Simulation summary

fluorinated (-111)-oriented slab of monoclinic ZrO2 with 18.0 × 10¹⁴ fluorine atoms per cm², reaction Zr* + pyridine(g) → Zr(py)* (py = pyridine) at a top Zr atom (originally bonded to already come out onto the surface, 6.4 Å from its site, and has 6 F), reconstructed surface, 1.33 nm² cell by HSE06-D3(BJ)//r2SCAN+rVV10 (remark: not checked against measurements; includes a rearrangement of the surface; the surface has many rebuilt forms, and lower ones may exist; the surface is metastable, as it has a lower form) → reaction energy of ligand uptake -1.80 eV
InF3(01-12), reaction In* + TMEDA(g) → In(TMEDA)* (TMEDA = tetramethylethylenediamine) at a top In atom (originally bonded to 6 F), 1.17 nm² cell by r2SCAN+rVV10 (remark: not checked against measurements) → reaction energy of ligand uptake -2.26 eV
clean amorphous Al2O3 surface, reaction Al(hfac)2* + Hhfac(g) → Al(hfac)3* + H* (on O) at a top Al atom (originally bonded to 3 O), cell area 1.11 nm² by rev-vdW-DF2//r2SCAN+rVV10 (remark: not checked against measurements; a state may be metastable; crowded by its periodic images; one patch of a glass that a learned potential made) → reaction energy of ligand uptake -1.19 eV
fluorinated (10-10) facet of wurtzite-phase ZnO carrying 11.9 F per square nanometre, reaction Zn(SCH3)* + F* + CH3SH(g) → Zn(SCH3)2* + HF(g) at a top Zn atom (originally bonded to 4 F and 1 O), cell area 1.34 nm² by RPBE//r2SCAN+rVV10 (remark: not checked against measurements; the surface is metastable, as it has a lower form) → reaction energy of ligand uptake 0.11 eV
LaF3 surface with (0001) orientation, reaction La(OCH3)2* + F* + Si(CH3)3(OCH3)(g) → La(OCH3)3* + SiF(CH3)3(g) at a top La atom (originally bonded to 9 F), cell area 1.33 nm² by ωB97M-V//r2SCAN+rVV10 (remark: not checked against measurements) → reaction energy of ligand uptake 0.11 eV
(111)-oriented bixbyite Y2O3 with a clean surface, reaction Y* + Htfac(g) → Y(tfac)* + H* (on O) (tfac = trifluoroacetylacetonate) at a top Y atom (originally bonded to 5 O), cell area 1.94 nm² by ωB97M-V//r2SCAN+rVV10 (remark: not checked against measurements; a state may be metastable) → reaction energy of ligand uptake -3.69 eV
α-AlF3(01-12) at its fivefold site, reaction Al* + F* + CH4(g) → Al(CH3)* + HF(g) at a top Al atom (originally bonded to 5 F), 1.92 nm² cell by ωB97M-V//r2SCAN+rVV10 (remark: not checked against measurements; a state may be metastable) → reaction energy of ligand uptake 2.79 eV
β-ZrF4(-111) surface, reaction Zr* + CO(g) → Zr(CO)* at a top Zr atom (originally bonded to 6 F), cell area 1.80 nm² by r2SCAN+rVV10 (remark: not checked against measurements) → reaction energy of ligand uptake -0.27 eV
GaF3 (01-12) facet at its site of sixfold coordination, reaction Ga* + F* + Al(CH3)3(g) → Ga(CH3)* + AlF(CH3)2(g) at a top Ga atom (originally bonded to 6 F), cell area 2.01 nm² by RPBE//r2SCAN+rVV10 (remark: not checked against measurements; a state may be metastable) → reaction energy of ligand uptake -1.27 eV
amorphous HfF4, reaction Hf(CH3)3* + F* + CH4(g) → Hf(CH3)4* + HF(g) at a top Hf atom (originally bonded to 6 F), 1.39 nm² cell by ωB97M-V//r2SCAN+rVV10 (remark: not checked against measurements; one site of one small amorphous model) → reaction energy of ligand uptake 3.14 eV
bare anatase TiO2(101), reaction Ti(hfac)2* + Hhfac(g) → Ti(hfac)3* + H* (on O) at a top Ti atom (originally bonded to 5 O), 1.55 nm² cell by r2SCAN+rVV10 (remark: not checked against measurements; a state may be metastable; crowded by its periodic images; the last uptake includes an O atom's return to its site) → reaction energy of ligand uptake -1.18 eV
Rh(111) with a single adatom, reaction RhCl2(PMe3)* + PMe3(g) → RhCl2(PMe3)2* at the added Rh atom (originally bonded to 3 Rh), cell area 1.55 nm² by rev-vdW-DF2//r2SCAN+rVV10 (remark: not checked against measurements; a state may be metastable; its electronic state is in doubt; r2SCAN+rVV10's magnetism here may be an artefact) → reaction energy of ligand uptake -1.73 eV
CuCl2(001), reaction Cu* + Cl* + Hacac(g) → Cu(acac)* + HCl(g) at a top Cu atom (originally bonded to 4 Cl), 1.67 nm² cell by HSE06-D3(BJ)//r2SCAN+rVV10 (remark: not checked against measurements; a lower magnetic state may exist) → reaction energy of ligand uptake 1.26 eV
bare amorphous HfO2, reaction Hf(OCH3)* + CH3OH(g) → Hf(OCH3)2* + H* (on O) at a top Hf atom (originally bonded to 5 O), 1.19 nm² cell by ωB97M-V//r2SCAN+rVV10 (remark: not checked against measurements; a state may be metastable; one patch of a glass that a learned potential made) → reaction energy of ligand uptake -1.60 eV
(111)-oriented bixbyite In2O3 with a clean surface, reaction In* + Hdmae(g) → In(dmae)* + H* (on O) (dmae = 2-dimethylaminoethoxide) at a top In atom (originally bonded to 5 O), cell area 1.78 nm² by HSE06-D3(BJ)//r2SCAN+rVV10 (remark: not checked against measurements) → reaction energy of ligand uptake -2.34 eV
fluorinated rutile SnO2(110), with 9.3 F per nm², reaction Sn(hfac)3* + F* + Hhfac(g) → Sn(hfac)4* + HF(g) at a top Sn atom (originally bonded to 5 O and 1 F), 1.29 nm² cell by r2SCAN+rVV10 (remark: not checked against measurements; a state may be metastable; crowded by its periodic images; sensitive to the slab's thickness; the last uptake includes an O atom's return to its site) → reaction energy of ligand uptake 1.48 eV
β-ZrF4(100) surface, reaction ZrCl2* + F* + HCl(g) → ZrCl3* + HF(g) at a top Zr atom (originally bonded to 6 F), cell area 1.54 nm² by HSE06-D3(BJ)//r2SCAN+rVV10 (remark: not checked against measurements; a state may be metastable) → reaction energy of ligand uptake 0.48 eV
AlOF in the amorphous phase, reaction Al(C2H5)* + F* + Zn(C2H5)2(g) → Al(C2H5)2* + ZnF(C2H5)(g) at a top Al atom (originally bonded to 4 F and 2 O), reconstructed surface, 1.39 nm² cell by rev-vdW-DF2//r2SCAN+rVV10 (remark: not checked against measurements; a state may be metastable; one site of one small amorphous model) → reaction energy of ligand uptake 1.66 eV
MgF2 surface with (110) orientation, reaction Mg* + F* + HI(g) → MgI* + HF(g) at a top Mg atom (originally bonded to 5 F), cell area 1.58 nm² by ωB97M-V//r2SCAN+rVV10 (remark: not checked against measurements) → reaction energy of ligand uptake 0.48 eV
a-SiO2 with 4.1 F/nm², reaction Si* + F* + Hhfac(g) → Si(hfac)* + HF(g) at a top Si atom (originally bonded to 3 O and 1 F), cell area 1.45 nm² by RPBE//r2SCAN+rVV10 (remark: not checked against measurements; one patch of a glass that a learned potential made) → reaction energy of ligand uptake 1.38 eV
fluorine-passivated β-Ga2O3(010) with 11.6 fluorine atoms per nm², reaction GaBr2* + F* + SiBr4(g) → GaBr3* + SiFBr3(g) at a top Ga atom (originally bonded to 3 F and 2 O), cell area 1.37 nm² by rev-vdW-DF2//r2SCAN+rVV10 (remark: not checked against measurements; a state may be metastable; the surface is metastable, as it has a lower form) → reaction energy of ligand uptake -0.40 eV
fivefold-coordinated site on ScF3(100), reaction Sc(acac)2* + F* + Hacac(g) → Sc(acac)3* + HF(g) at a top Sc atom (originally bonded to 5 F), cell area 1.62 nm² by RPBE//r2SCAN+rVV10 (remark: not checked against measurements; a state may be metastable; crowded by its periodic images; includes a rearrangement of the surface) → reaction energy of ligand uptake 3.01 eV
β-Si3N4(0001) with F and NH coverages of 6.0 and 6.0 nm⁻², respectively, reaction Si* + F* + HI(g) → SiI* + HF(g) at a top Si atom (originally bonded to 3 N and 1 F), cell area 1.50 nm² by r2SCAN+rVV10 (remark: not checked against measurements) → reaction energy of ligand uptake 0.89 eV
SnF4 surface with (001) orientation, reaction Sn(SCH3)2* + F* + CH3SH(g) → Sn(SCH3)3* + HF(g) at a top Sn atom (originally bonded to 6 F), cell area 1.65 nm² by ωB97M-V//r2SCAN+rVV10 (remark: not checked against measurements; a state may be metastable) → reaction energy of ligand uptake 0.32 eV
HfOF2 in the amorphous phase, reaction HfCl* + F* + HCl(g) → HfCl2* + HF(g) at a top Hf atom (originally bonded to 6 F), cell area 1.39 nm² by ωB97M-V//r2SCAN+rVV10 (remark: not checked against measurements; one site of one small amorphous model) → reaction energy of ligand uptake 0.12 eV
adsorbate-free m-HfO2(-111), reaction Hf(hfac)3* + Hhfac(g) → Hf(hfac)4* + H* (on O) at a top Hf atom (originally bonded to 6 O), cell area 1.31 nm² by HSE06-D3(BJ)//r2SCAN+rVV10 (remark: not checked against measurements; a state may be metastable; crowded by its periodic images) → reaction energy of ligand uptake -0.82 eV
Ir(111) with a single adatom, reaction Ir(HCOO)* + HCOOH(g) → Ir(HCOO)2* + 0.5 H2(g) at the added Ir atom (originally bonded to 3 Ir), cell area 1.59 nm² by rev-vdW-DF2//r2SCAN+rVV10 (remark: not checked against measurements) → reaction energy of ligand uptake -0.97 eV
GaN(0001), with three F for every four top Ga atoms, reaction GaCl2* + F* + SiCl4(g) → GaCl3* + SiFCl3(g) at a top Ga atom (originally bonded to 3 N and 3 F), cell area 1.40 nm² by RPBE//r2SCAN+rVV10 (remark: not checked against measurements; a state may be metastable; the polar slab has an unscreened field) → reaction energy of ligand uptake -0.64 eV